Crystal, Symmetry, Theory, ΔHf [eV/atom], lab value
SrAlSiN3, "P21, monoclinic", HSE06+D3, -1.49, -
K3VSe4, "I-42m, tetragonal", r2SCAN, -1.13, -
Li2Ta3N5, "C2/m, monoclinic", r2SCAN, -1.30, -
FeCoGa2, "P4/mmm, tetragonal", OFR2, -0.14, -
Zn4O3S, I-42m, r2SCAN, -1.40, -
sodium indium tungstate, "P2/c, monoclinic", r2SCAN, -2.27, -
ErWC2, "Pnma, orthorhombic", r2SCAN, -0.44, -
Ba8PbGe7O24, "P1, triclinic", HSE06, -2.26, -
tetragonal CrB, I41/amd, PBEsol, -0.59, "CrB (Cmcm): formation enthalpy = -75.31 kJ/mol, or -0.3903 eV/atom (298 K)"
Cs16IF15, Fm-3m, HSEsol, -2.54, -
Y4ZrN5, "I4/m, tetragonal", r2SCAN, -1.97, -
Ca3Al3N5, P-1, r2SCAN+rVV10, -1.45, -